Simulation summary

Formula, Symmetry, System, Functional, Result
NiTi2, "Fd-3m, cubic", "Sn_Ni, 1 out of 8", MACE-MPA-0 (machine-learned potential), energy of substitution 0.5 eV
Ta2CaO6 (010), "C2/m, monoclinic", thickness t = 5.7 Å, PBEsol, E_vac − E_CBM 2.6 eV